DFT results

rhombohedral Be2Hg2Se3Te (R3m) by rSCAN -> E_f -0.39 eV atom⁻¹
LaTiCu2Ga (I-4m2) by DFT-PBEsol -> B0 96 GPa
tetragonal Mg3SnSe4 (magnesium tin selenide) (P4/mmm) by vdW-DF -> volume per atom 24.5 Å3/atom
Co3Al2Ge2 (Immm), -1% biaxial strain in the (100) plane by CHGNet 0.3.0 (machine-learned potential) -> frequency of the lowest Γ-point optical mode (negative values denote imaginary frequencies) 76.72 1/cm
tetragonal Ti4P5 (titanium phosphide) (I4/m) by MS-B86bl -> theoretical energy band gap 0.00 eV
RhSn2 (Fm-3m) by OFR2 -> E_f -0.40 eV atom⁻¹
monoclinic intermetallic CoNi2Pt3Cu6 (C2/m) by DFT-r2SCAN -> ρ 12.60 g/cm^3, mean NN distance 2.527 Å, unit-cell parameter a 4.562 Å, b-axis lattice constant 7.903 Å, lattice parameter c 8.492 Å, ∠(a, c) of the conventional cell 100.4 °
Hf2TiS2Se4 (P-3m1) by DFT (LDA) -> density of states N(E) averaged over approximately EF ± 0.2 eV 0.199 states/eV per atom